MoGeO4 in Cmmm | LDA | net moment: 0.00 μB per atom
Pt4GeV in P-6m2, +2.4% biaxial strain in the (0001) plane, other dimensions held | LAK | spin polarisation near the Fermi level: 45.95 % | largest spin moment on one atom: 1.699 μB